Q: What does harmonic transition-state theory on rev-vdW-DF2 give for CH₃C(O)CCHC(CCH)CH(C)CH₂(ads) → CH₂CH(C)C(CCH)CHC(ads) + CH₃CO(ads) on Ru(101̄5) (remark: this method missed its lab check on barriers)?
A: The log10 of the forward rate constant in s⁻¹ (200 °C) is 6.3, the log10 of the forward rate constant in s⁻¹ (300 °C) is 7.5, the log10 of the forward rate constant in s⁻¹ (400 °C) is 8.3 and the log10 of the backward rate constant in s⁻¹ (300 °C, per site at unit coverages) is 7.9.

Task: estimate the scalar-relativistic r2SCAN result for a free pair of neutral aluminum and silicon atoms (energetically most favorable electronic state identified).
Answer: energy of the next electron configuration found above the lowest (0.125 Å apart) 0.58 eV, energy of the next electron configuration found above the lowest (0.15 Å apart) 0.12 eV, energy of the next electron configuration found above the lowest (0.2 Å apart) 0.66 eV, energy of the next electron configuration found above the lowest (0.25 Å apart) 0.92 eV, energy of the next electron configuration found above the lowest (0.35 Å apart) 0.23 eV and energy of the next electron configuration found above the lowest (0.4 Å apart) 0.33 eV

Q: What does PBEsol ΔSCF on r2SCAN+rVV10 geometries give for a surface Zr atom (bonded to 6 O, and to O of the adsorbate; 1.7 Å below the adsorbate-free surface's top heavy atom) beside intact adsorbed EtOH on surface-hydroxylated m-ZrO₂(1̄11) (4.5 OH_br/nm²) (θ = 0.75 nm⁻²) (remark: its lab check passed, but had no case like this; a bond of the surface opens; less sure for a transition metal in a compound)?
A: The core-level Zr 3d5/2 binding-energy shift (relative to the substrate's own line) is 0.04 eV.

Task: estimate the RPBE ΔSCF on r2SCAN+rVV10 geometries result for a surface Ti atom (bonded to 7 Si, and to Cl of the adsorbate; 0.1 Å above the adsorbate-free surface's top heavy atom) beside reacted HCl (split into Cl (on Ti) and H (on Si and Ti)) on clean C54-TiSi₂(001) (θ = 0.64 nm⁻²) (remark: its lab check passed, but had no case like this; the thin slab distorts; the surface is metastable, as it has a lower form; includes a rearrangement of the slab; its calibration, in a metal, may not carry over; other products may be lower).
Answer: core-level Ti 2p3/2 binding energy (from the Fermi level, calibrated to one measured line) 454.03 eV

Task: estimate the RPBE//rev-vdW-DF2 result for the bond-breaking step that turns adsorbed HN(CH₃)₂ into adsorbed N(CH₃)₂ plus hydrogen adatom on Al/Rh-terminated RhAl(110) (remark: not checked against measurements).
Answer: reaction energy (each species adsorbed separately) 0.37 eV

Task: estimate the optB88-vdW//rev-vdW-DF2 result for CH₃CH₂OH(ads) → CH₃CH₂O(ads) + H(ads) on Mo(110) at a Br precoverage of 5.3 nm⁻² (1.12 nm² of surface per periodic cell) (remark: not checked against measurements; the layer rearranges into a higher form than its reference, and a lower one may exist).
Answer: reaction energy (each species adsorbed separately) -1.17 eV

Q: What does TASK on r2SCAN+rVV10 geometries give for a zero-bias MIM junction of FE Hf₀.₅Zr₀.₅O₂(001) (Pca2_1) with Ir(111) on both sides (8 cation planes in the ordered alloy film, lattice mismatch taken up by straining the fcc iridium, sharp-interface monodomain model, polarization relative to the cubic fluorite parent) (remark: not checked against measurements; the electrode is strained by up to 6.7%)?
A: The out-of-plane electric field in the film (negative if it opposes the polarization) is 0.8 MV/cm.

Task: estimate the transition-state theory on rev-vdW-DF2//r2SCAN+rVV10 result for the reaction Ru(dmbd)(CO)3 → Ru(CO)3* + dmbd* (Ru(dmbd)(CO)3 = tricarbonyl(2,3-dimethylbutadiene)ruthenium) at a full inhibitor layer of butanethiol (bound by BuSH → C4H9S* + ½ H2; 5.6 per nm²), less one molecule per cell, on clean TiN(100) (10 Pa gas pressure, 1.78 nm² cell) (remark: not checked against measurements; from a constrained structure, not a true saddle; its electronic state is in doubt; the final products' energy is unknown; the inhibitors move aside, over an unknown barrier; the reference layer relaxed to a lower form; with estimated vibrations).
Answer: log10 of the net rate per site in s⁻¹, ignoring competing reactions (150 °C) -59.4, log10 of the net rate per site in s⁻¹, ignoring competing reactions (250 °C) -48.7 and log10 of the net rate per site in s⁻¹, ignoring competing reactions (350 °C) -41.4

Q: What does HSE06 (partly with r2SCAN force constants) + T-matrix and Boltzmann transport give for the point defect K_Ga in wurtzite gallium nitride (charge state -2, free-carrier scattering neglected, defect concentration 1 × 10²⁰ cm⁻³, directionally averaged) (remark: the same calculation in r2SCAN missed its lab check on dopants that give free carriers; the defect's scattering is probably a little low)?
A: The lattice thermal conductivity at 300 K (with only the defect's force-constant change) is 90.9 W/(m K).

Task: estimate the transition-state theory with Eckart tunneling on ωB97M-V//ωB97X-D3(BJ) result for the gas-phase silylation Rh(CH2CHCHCH2)Cp + SiH4 → Rh(CH2CHCHCH2)(SiH3) + CpH (remark: not checked against measurements; part of the path wasn't followed, so the barrier may be higher; a far lower saddle may exist; another path may be far faster).
Answer: log10 of the reaction probability per collision (100 °C, high-pressure limit) -23.2, log10 of the reaction probability per collision (200 °C, high-pressure limit) -18.5, log10 of the reaction probability per collision (300 °C, high-pressure limit) -15.8 and log10 of the reaction probability per collision (400 °C, high-pressure limit) -13.9

Q: What does r²SCAN give for P21/c Hf₀.₅Zr₀.₅O₂ with 12.5% of the cations replaced by La and 6.25% by W (no applied stress, one SQS realization with cell contents Hf₁₃Zr₁₃La₄W₂O₆₄) (remark: not checked against measurements; the monoclinic phase is strongly distorted)?
A: The mean optical permittivity is 4.73.

Task: estimate the r²SCAN result for an O atom (bonded to 1 In and 2 Ga; 3.47 Å from the defect) at interstitial H (charge +1; as a hydroxyl; nearest metals Ga at 2.5 Å, Ga at 2.6 Å, In at 2.7 Å, In at 3.0 Å and In at 3.0 Å) in amorphous In-Ga mixed oxide with a molar In-to-Ga ratio of 1:1 (remark: such values missed their lab check; a learned potential made the glass).
Answer: quadrupole coupling C_Q of ¹⁷O 6.51 MHz and field-gradient asymmetry η 0.33